Computed values

a mean-field microkinetic model on optB88-vdW//rev-vdW-DF2 (worse than guessing on published processes) predicts that thermal ALD of Ir on Ir(111) from Ir(CH2CHCHCH2)Cp, then N2H4 (doses: 10 Pa for 2 s then 100 Pa for 10 s, with 5 s purges) (remark: this model missed its lab check; the model has no sink for the precursor's carbon, so any that stays limits growth; self-limited growth, with solid C favoured) has a net Ir growth per cycle (400 °C) of 1.0 atoms/nm².